DFT results

La2AlSi (P2_1/m), (100) slab, 5.8 Å thick film | r2SCAN+D4 | mean density of states in a window of roughly ±0.2 eV centred on EF 1.256 states/eV per atom
MgScPt4Si2 (Amm2), Cu substituting for Pt (site 2 of 2), 1 in 12 | r2SCAN | mean density of states in a window of roughly ±0.4 eV centred on EF 0.285 states/eV per atom
Ba4CaTe5 (R-3m) | PBEsol | B0 34 GPa
Y3Ir2RhZn3 (P-62m), Pd substituting for Ir, 25% Pd | r2SCAN | mean density of states in a window of roughly ±0.4 eV centred on EF 0.509 states/eV per atom